Simulation summary

Calculations on GaIn2P2Sb [P3m1] with DFT-PBEsol yield a cell parameter a of 4.205 Å and a length of lattice vector c of 20.71 Å.
As measured, CoP (Pnma) has a formation enthalpy of -125.6 kJ/mol, or -0.6509 eV/atom (298 K, relative to white phosphorus). With MACE-MPA-0 (machine-learned potential), we obtain for CoP [Pnma] a formation energy from the elements of -0.60 eV per atom.
With PET-OMat-S (machine-learned potential), we obtain for an AlInS3(11-20) slab [R3c] (t_film = 9.5 Å) a γ_surf of 0.29 J m⁻².
With DFT (LDA), we obtain for K2Na2OICl [I4mm] (remark: doubtful: it includes the strain energy of another functional's geometry) an E_mix (ref. K2Na2OI2 and K2Na2OCl2, both I4/mmm) of 13.09 meV/atom.
With DFT-PBEsol, we obtain for a slab model of the (111) surface of Pt3Ti (~9 Å thick) an electron work function of 5.36 eV.
With DFT-PBEsol, we obtain for a Ge substitutional on P (Ge_P) (next to 4 Si) in CuSi2P3 [P3m1] (1 out of 12) a near-Fermi-level density of states (DOS, window half-width ≈ 0.4 eV) of 0.322 states/eV per atom.
With DFT-PBEsol, we obtain for a Sn2SiGe3(11-20) slab [P3m1] (6.3-Å-thick slab passivated with hydrogen) a surface energy referenced to the bulk and molecular H2 of 0.308 J m⁻².
Calculations on a Ge substitutional on Al (Ge_Al) in AlAgCs2Cl6 [Fm-3m] (1 out of 4) with DFT (r2SCAN) (remark: doubtful: the moment doesn't fit the electron count, so bands are partly filled on this k-mesh) yield a total spin magnetic moment of the cell of 0.750 μ_B and a highest spin magnetic moment among all atomic sites of 0.142 μ_B.
With MACE-MPA-0 (machine-learned potential), we obtain for Pt3Se4Te2 [C2/m] a softest optical mode frequency at q = 0 (negative if unstable) of 75.14 cm^-1.
Calculations on BiSbO4 [Cmmm] with DFT (r2SCAN) yield a cell parameter a of 7.138 Å, a length of lattice vector b of 7.343 Å and a length of lattice vector c of 3.267 Å.
Calculations on ordered Sc0.5In0.5N [Cm] with DFT (r2SCAN) yield an average electron effective mass of 0.54 m_e.
With DFT-PBEsol, we obtain for As substituting for O (site 3 of 3) in Na14Mn2O9 [P-3] (1 in 9) a total spin magnetic moment of the cell of 8.938 μ_B and a highest spin magnetic moment among all atomic sites of 3.709 μ_B.
Calculations on an ordered Ba0.5Sr0.5FCl(110) slab [Imma] (t_film = 8.6 Å) with HSE06@PBE yield a calculated electronic band gap of 6.39 eV.
Calculations on an ordered In0.5Ga0.5P0.5As0.5(11-20) slab [R3m] (t_film = 8.1 Å) with DFT (LDA) yield a nearest-neighbor distance averaged over all atoms of 2.408 Å, a separation of the film's two opposite outermost atomic planes of 7.030 Å and a minimum interatomic distance of 2.331 Å.
With DFT-PBEsol, we obtain for F substituting for O (site 1 of 2) in HfZrGe2O8 [I-4] (1 in 16) a total spin magnetic moment of the cell of 1 μ_B and a highest spin magnetic moment among all atomic sites of 0.235 μ_B.
Calculations on an atomically thin sheet of BiSbTe3 [R3m] (2-layer stack) with r2SCAN+rVV10 (remark: doubtful) yield an EA of 4.36 eV.
Calculations on MnNiSeTe [P3m1] with PET-OMat-S (machine-learned potential) yield an incompressibility of 77 GPa.
With optB88-vdW, we obtain for ordered Hf1.5Zr1.5CN2 [Pm] (remark: doubtful: it includes the strain energy of another functional's geometry) an E_mix (ref. Hf3CN2 and Zr3CN2, both P21/m) of 7.302 meV/atom.
Calculations on the (111) surface of delta-TiH2 [Fm-3m] (7.7 Å film) with PW91 yield an electron work function of 4.19 eV.
With DFT-PBE, we obtain for an As substitutional on Se (As_Se) in a sheet of GeSe (in-plane biaxial strain ε = -1%, substitution fraction 1/16) (remark: doubtful) an EA of 4.71 eV.
With DFT-PBEsol, we obtain for an In substitutional on Nb (In_Nb) in NbSiC2 [P3m1] (1 out of 9) a cell parameter a of 3.196 Å, a length of lattice vector c of 5.535 Å, a mean dopant–neighbour distance over the 4 closest atoms of 2.192 Å and a change in average atomic volume of 0.718 %.
Calculations on substitutional S (S_Se) in Se [Pm-3m] (1 out of 64) with RPBE yield a near-Fermi-level density of states (DOS, window half-width ≈ 0.4 eV) of 0.513 states/eV per atom.
With DFT-PBEsol, we obtain for a neutral Ga interstitial in Ga2S2Te [I41md] (30-atom cell) a largest displacement magnitude among host-lattice atoms of 0.703 Å.
With hybrid DFT (HSE06), we obtain for a Te substitutional on S (Te_S) in ordered WS0.5Se1.5 [P3m1] (1 out of 4) a calculated width of the largest electronic gap close to EF of 1.386 eV and a calculated electronic gap between occupied and empty levels of 1.386 eV.
Calculations on Sb6Se2Te7 [C2/m] with rev-vdW-DF2 yield a formation energy from the elements of -0.15 eV per atom.
With DFT-PBEsol, we obtain for a Ge substitutional on Al (Ge_Al) (site 2 of 2) in D022 Al3Nb (1 out of 27) a near-Fermi-level density of states (DOS, window half-width ≈ 0.4 eV) of 0.163 states/eV per atom.
Calculations on FeSc2Hf4Sb2 [Amm2] with DFT-PBEsol yield a mean bond length at the Hf site for 2-fold coordination of 2.801 Å.
Calculations on SnPb4SeTeS3 [Imm2] with DFT-PBE yield a density ρ of 7.169 g/cm³, a nearest-neighbor distance averaged over all atoms of 2.968 Å, a cell parameter a of 4.317 Å, a length of lattice vector b of 6.162 Å, a length of lattice vector c of 21.77 Å and a mean bond length at the Te site for 6-fold coordination of 3.168 Å.
Calculations on a Ca substitutional on La (Ca_La) in Pb5AgLa [P4/mmm] (1 out of 4) with MACE-MPA-0 (machine-learned potential) yield an energy of substitution of 0.36 eV.
With DFT-PBE, we obtain for a NiAs-type CrTe(11-20) slab (t_film = 6.1 Å) a magnetic moment per atom of 1.97 Bohr magnetons per atom.
Calculations on ordered Ta0.5Nb0.5C [P4/mmm] with DFT-PBEsol yield a near-Fermi-level density of states (DOS, window half-width ≈ 0.2 eV) of 0.335 states/eV per atom, an average Fermi velocity of 8.683 10⁵ m/s, a GH of 243.8 GPa, a VRH-averaged elastic modulus E of 589.0 GPa, a second-order elastic constant C11 of 641.9 GPa and a second-order elastic constant C12 of 252.5 GPa.
With SevenNet-l3i5 (machine-learned potential), we obtain for a MnGe(001) slab [P213] (t_film = 9.2 Å) a γ_surf of 1.16 J m⁻².